DFT results

Task: estimate the phonons alone in PBEsol, at 300 K result for gamma2′-AuCd.
Answer: electron mean free path at room temperature 15.2 nm

Q: What does phonons alone in PBEsol, at 300 K give for tetragonal Li3PtH3 (P4/mmm, #123)?
A: The electron mean free path at room temperature is 29.3 nm.

Q: What does phonons alone in PBEsol, at 300 K give for trigonal Zr2CCl2 (P-3m1, #164)?
A: The electron mean free path at room temperature is 8.8 nm.

Task: estimate the phonons alone in PBEsol, at 300 K result for orthorhombic CoCuAl2 (Cmme, #67).
Answer: electron mean free path at room temperature 68.9 nm

Q: What does phonons alone in PBEsol, at 300 K give for hexagonal TlTaSe2 (P-6m2, #187)?
A: The electron mean free path at room temperature is 8.0 nm.

Task: estimate the phonons alone in PBEsol, at 300 K result for hexagonal LiPt (P63/mmc, #194).
Answer: electron mean free path at room temperature 24.6 nm

Task: estimate the phonons alone in PBEsol, at 300 K result for NiTe (R-3m).
Answer: electron mean free path at room temperature 6.5 nm

Q: What does phonons alone in PBEsol, at 300 K give for tetragonal CaCuZnSi2 (I-4m2, #119)?
A: The electron mean free path at room temperature is 17.7 nm.

Task: estimate the phonons alone in PBEsol, at 300 K result for NiAs-type scandium monotelluride (P63/mmc, #194).
Answer: electron mean free path at room temperature 4.1 nm

Task: estimate the phonons alone in PBEsol, at 300 K result for cubic YAl (Pm-3m, #221).
Answer: electron mean free path at room temperature 11.8 nm

Q: What does phonons alone in PBEsol, at 300 K give for orthorhombic NiPtZn2 (Pmmm, #47)?
A: The electron mean free path at room temperature is 30.2 nm.

Task: estimate the phonons alone in PBEsol, at 300 K result for Heusler Cu2ZrAl (Fm-3m).
Answer: electron mean free path at room temperature 7.1 nm